| Crystal | Symmetry | Functional | Mean atomic volume [Å³/atom] |
|---|---|---|---|
| Cu4 Rh1 Zn1 | F-43m, #216 | optB86b-vdW | 12.6 |
| Ag2AlInO4 | C2/m | r2SCAN | 12.8 |